DFT results

[r²SCAN+SOC] CaPt4Al6 in P-6m2, Ge_Al center (5-fold site), 1 in 18 (remark: doubtful: it includes the strain energy of another functional's geometry): substitution energy = 1.05 eV
[HSE06] D022 NbPd3 in I4/mmm, Y_Nb center, 1 in 9: substitution energy = -1.66 eV
[rev-vdW-DF2] RuIr7 in Fm-3m, Pt_Ir center (next to 12 Ir), 1 in 28 (remark: doubtful: it includes the strain energy of another functional's geometry): substitution energy = 0.22 eV
[r²SCAN-L] beta-bismuth tantalate, Zr_Bi center (site 2 of 2), 1 in 4 (remark: doubtful: it includes the strain energy of another functional's geometry): substitution energy = -3.90 eV